compound & symmetry & method & ε$_2$^inter(0.5 eV) & ε$_2$^inter(0.75 eV) & ε$_2$^inter(1 eV) & ε$_2$^inter(1.25 eV) & ε$_2$^inter(1.5 eV) & ε$_2$^inter(2 eV) \\
\hline
Y$_2$HfAs$_3$ (yttrium hafnium arsenide) & P-3m1 & DFT (r2SCAN) & 5.8 & 24 & 10 & 7.6 & 6.5 & 6.4 \\